Calculations on the point defect Oᵢ⁰ in WPt₂Cu (P4/mmm) (32 atoms per supercell, pure elements as reference) with N12 (remark: doubtful: it includes the strain energy of another functional's geometry) yield a formation energy of 1.39 eV.